DFT results

## TaMo<sub>6</sub> (#148), point defect Pb<sub>Ta</sub>, substitution level 1/5
r2SCAN-L results
remark: doubtful: it includes the strain energy of another functional's geometry
substitution energy: 2.97 eV

## MoReS<sub>2</sub>Te<sub>2</sub> (#8)
HSE06+D3(BJ) results
theoretical band gap: 0.00 eV

## BC8 silicon, (110) slab, H-capped slab of thickness 9.3 Å
PBEsol results
distance between the film's outermost nuclei other than H: 9.064 Å
shortest distance between two atoms other than H: 2.315 Å

## BaZnSn (#194), point defect Al<sub>Zn</sub>, substitution level 1/8
HSE06 results
substitution energy: 0.28 eV

## TaIrSi (#62)
LDA results
remark: doubtful: it includes the strain energy of another functional's geometry
energy of formation: -0.84 eV per atom

## ScCoNiGe<sub>2</sub> (#119), point defect C<sub>i</sub><sup>0</sup>, 25-atom cell, μ<sub>i</sub> = μ<sub>i</sub>(pure element)
r2SCAN results
defect formation energy: 2.13 eV

## strontium pyrovanadate (#12)
CHGNet 0.3.0 (machine-learned potential) results
lowest optical phonon at the zone centre (negative if imaginary): 60.37 cm⁻¹

## PtNb<sub>2</sub>Te<sub>6</sub> (#12), point defect Zr<sub>Nb</sub>, substitution level 1/10
r2SCAN+rVV10 results
density of states within about 0.4 eV of the Fermi level: 0.299 states/eV per atom

## LiBaGaP<sub>2</sub> (#12)
PBEsol results
bulk modulus: 49 GPa

## PdNi<sub>2</sub> (#164), (10-11) slab, film thickness 8.8 Å
r2SCAN+rVV10 results
theoretical band gap: 0.00 eV

## β-tin telluride, point defect Bi<sub>Te</sub>, substitution level 1/16
r2SCAN results
remark: doubtful
substitution energy: 1.11 eV

## K<sub>3</sub>ScH<sub>2</sub>F<sub>4</sub> (#12)
HSE06 results
theoretical band gap: 5.38 eV

## Hf2ZrS2Se4, neutral Hf vacancy in a sheet, 27-atom cell
r2SCAN results
remark: doubtful: the cell, or its vacuum, may be too small for this result
ionization potential: 6.26 eV

## Ge<sub>2</sub>Si<sub>3</sub> (#15)
HSE06 results
energy of formation: 0.01 eV per atom

## rhombohedral perovskite BiAlO<sub>3</sub>, point defect Ta<sub>Al</sub>, substitution level 1/8
PET-MAD-S 1.6 (machine-learned potential) results
substitution energy: 1.40 eV

## bismuth ferrite (#148), point defect Sb<sub>Bi</sub>, substitution level 1/8
r2SCAN results
net spin moment of the cell: 0.002 μB
largest spin moment on one atom: 4.070 μB

## Ca<sub>2</sub>Rh (#140), (100) slab, film thickness 10.4 Å
r2SCAN results
density of states within about 0.2 eV of the Fermi level: 0.512 states/eV per atom

## TaRuCoZn (#216)
LDA results
density of states within about 0.4 eV of the Fermi level: 0.305 states/eV per atom

## V11Pt (Immm), (001) surface, 12.4 Å film
PBEsol results
surface energy: 3.11 J/m²

## Cu<sub>2</sub>AlGaBr<sub>8</sub> (#5)
LDA results
mean electron mass: 0.37 electron masses

## tetragonal germanium phosphide (#107)
r2SCAN results
density of states within about 0.4 eV of the Fermi level: 0.235 states/eV per atom

## Ti<sub>2</sub>Co<sub>2</sub>Al (#127)
MACE-MPA-0 (machine-learned potential) results
elastic constant C44: 58.41 GPa
Poisson's ratio (Hill average): 0.347
longitudinal speed of sound in a polycrystal: 6.086 km/s
transverse speed of sound in a polycrystal: 2.946 km/s
elastic Debye temperature: 412.7 K

## TaCl<sub>3</sub>Br (#71), point defect V<sub>Cl</sub><sup>0</sup> (1-fold site), 30-atom simulation cell
r2SCAN+D3(BJ)-ATM results
net spin moment of the cell: 1 μB
largest spin moment on one atom: 0.320 μB

## CaPuO<sub>4</sub> (#166), (11-20) slab, film thickness 5.8 Å
HSE06 results
remark: doubtful
ionization potential: 6.23 eV